DFT results

At the DFT (PBEsol) level, Mn2C (space group Pnnm) (-0.8% uniaxial strain along [010]) shows a density of states within about 0.2 eV of the Fermi level of 1.209 states/eV per atom, a spin polarisation near the Fermi level of 39.09 %, a largest spin moment on one atom of 1.483 μB, a magnetocrystalline anisotropy (positive for an easy axis) of -0.101 meV/atom, a magnetocrystalline anisotropy per volume (positive for an easy axis) of -1.738 MJ/m³ and an orbital moment of the most magnetic element of 0.007 μB. At the DFT (r2SCAN) level, TaNb₁₀ (space group No. 12) shows a density of states within about 0.4 eV of the Fermi level of 1.369 states/eV per atom. According to r²SCAN-L, LuCoAl₂ (space group No. 63) (remark: doubtful: it includes the strain energy of another functional's geometry) has a formation energy of -0.5 eV per atom. According to GW (G0W0@r²SCAN), MgGeP₂ (space group No. 115) has a calculated band gap of 1.2 eV. As measured, MgGeP2 (sphalerite, F-43m) has a band gap of 2.0 eV. At the DFT (r2SCAN) level, Au₃TeO₃F₃ (space group No. 146) shows a formation energy of -0.6 eV per atom. At the DFT (r2SCAN) level, AlW₄Mo₅ (space group No. 123) shows a density of 13.13 g/cm³, a mean distance to the nearest neighbour of 2.710 Å, a lattice constant a of 3.171 Å, a lattice constant c of 15.63 Å and a mean distance from the Al site to its 8 nearest neighbours of 2.750 Å. According to hybrid DFT (HSE06), Co6Mn5Fe (space group C2/m) (remark: doubtful: it relaxed to a cell whose proportions differ from the given one's by over 8%) has a density of states within about 0.4 eV of the Fermi level of 0.225 states/eV per atom, a spin polarisation near the Fermi level of -0.35 % and a largest spin moment on one atom of 4.086 μB. According to PET-OMat-S (machine-learned potential), Au₅Zn₃ (space group No. 123) (under an applied pressure of 5 GPa) has a volume of 16 Å³ per atom. At the DFT (r2SCAN) level, VCoSi (space group No. 166) shows a bulk modulus of 194 GPa. At the DFT (PBEsol) level, Ba₂ScBiNb₂O₉ (space group No. 65) shows a volume of 14 Å³ per atom. At the mBEEF level, InGaPSb (space group P-4m2) shows a volume of 27 Å³ per atom. At the hybrid DFT (HSE06) level, Mn₂AgSnSe₄ (space group No. 121) (remark: doubtful: the cells may be in different spin or electronic states, so their differences needn't come from the stated change) shows a magnetic moment of 0.1 μB per atom. According to DFT (r2SCAN), Y₆WO₁₂ (space group No. 148) has a formation energy of -3.7 eV per atom. In experiments on it, the formation enthalpy is -6694 kJ/mol. At the r²SCAN+D4 level, B₆NP₅ (space group No. 25) (+1.5% biaxial strain parallel to (001)) shows a hole mass (harmonic mean over directions) of 0.286 m_e and a median energy of the optical transitions of 6.605 eV. At the DFT (r2SCAN) level, Ba₄CaTe₅ (space group No. 166) (+3% biaxial strain parallel to (0001)) shows a calculated smallest direct gap of 2.366 eV. According to MACE-MPA-0 (machine-learned potential), W₂Ru₅Ni (space group No. 38) has a formation energy of -0.1 eV per atom. According to DFT (PBEsol), TaPd₄Au₃ (space group No. 139) has a volume of 16 Å³ per atom. At the DFT-LDA level, chalcopyrite MgSiAs2 (space group I-42d) (-1.5% biaxial strain in the (100) plane) shows an energy relative to the unstrained cell of 2.987 meV/atom and a mean in-plane stress, positive in tension of -1.397 GPa. According to DFT (PBEsol), NbRu₂Pt (space group No. 123) has a density of states within about 0.2 eV of the Fermi level of 0.792 states/eV per atom and a mean Fermi velocity of 4.582 10⁵ m/s. According to SevenNet-0 (machine-learned potential), BaIrGa₆ (space group No. 123) has a lowest optical phonon at the zone centre (negative if imaginary) of 49.07 cm⁻¹. At the DFT (PBEsol) level, YFeC2 (space group Amm2) shows a density of 5.939 g/cm³, a mean distance to the nearest neighbour of 1.818 Å, a lattice constant a of 3.608 Å, a lattice constant b of 4.497 Å, a lattice constant c of 5.816 Å and a mean distance from the Y site to its 14 nearest neighbours of 2.756 Å. According to TASK, Y₂CoNi₄Si₃ (space group No. 115) has a magnetic moment of 0.3 μB per atom. At the DD-RSH-CAM level, C₂H₇ClN₄O₅ (space group No. 14) shows a calculated band gap of 9.5 eV. At the PET-OMat-S (machine-learned potential) level, AuCuCoSn (space group No. 40) shows a bulk modulus of 106 GPa. At the DFT (PBEsol) level, Mg₆Zn₃HgS₂Te₈ (space group No. 8) (-2% biaxial strain parallel to (100)) shows an energy relative to the unstrained cell of 5.576 meV/atom and a mean in-plane stress, positive in tension of -1.543 GPa. According to DFT (PBEsol), Mn2HgGa (space group P4/mmm) has a magnetic moment of 1.4 μB per atom. According to hybrid DFT (HSE06), Ti₂TlN (space group No. 160) has a calculated band gap of 0.0 eV. According to hybrid DFT (HSE06), CsMg₄SbAs₂ (space group No. 123) (+1% biaxial strain parallel to (100)) has an electron effective mass of 0.22 electron masses. At the BEEF-vdW level, Cu3SbSe4 (space group I-42m) (-0.75% biaxial strain in the (110) plane) shows a density of states within about 0.2 eV of the Fermi level of 0.288 states/eV per atom. At the hybrid DFT (HSE06) level, Tl₂GeBr₃Cl₂I (space group No. 8) shows a calculated band gap of 1.5 eV. At the DD-RSH-CAM level, Mg₂Al₂Se₅ (space group No. 164) (under an applied pressure of 2 GPa) shows a calculated band gap of 2.7 eV. According to DFT (r2SCAN), La₂TaNbO₈ (space group No. 30) (under an applied pressure of 12 GPa) has a calculated smallest direct gap of 4.846 eV.